bare W(110) against SiOCH (modelled by methylated amorphous SiO<sub>2</sub> with 2.8 Si-CH<sub>3</sub> and 1.4 OH per nm²), initial uptake of bis(ethylcyclopentadienyl)ruthenium after the inhibitor (dimethylamino)trimethylsilane (100 Pa; a full layer wherever it stays), precursor at 10 Pa | transition-state theory on rev-vdW-DF2//r²SCAN+rVV10 (no better than guessing on published processes) (remark: this method missed its lab check on sticking probabilities; first steps on ideal surfaces, not a film's selectivity; one patch of a glass that a learned potential made; the slab may have a lower form; this approach missed its lab check on selectivity; uptake on W(110) may be too high) | log10 of the ratio of the uptake rate on W(110) to that on SiOCH at 150 °C 13.8 | log10 of the ratio of the uptake rate on W(110) to that on SiOCH at 250 °C 10.0 | log10 of the ratio of the uptake rate on W(110) to that on SiOCH at 350 °C 7.8
reaction Rh(cod)(Cp)* → Rh(cod)* + (Cp)* on Rh(111) precovered with 5.1 H per nm², 1.57 nm² cell, cod: 1,5-cyclooctadiene | r²SCAN+rVV10//rev-vdW-DF2 (remark: the same calculation in rev-vdW-DF2 missed its lab check on clean surfaces' barriers; the path may rise further; only an estimate, as no saddle converged; the slab's lower magnetic state isn't used) | activation barrier relative to the adsorbed reactant 0.56 eV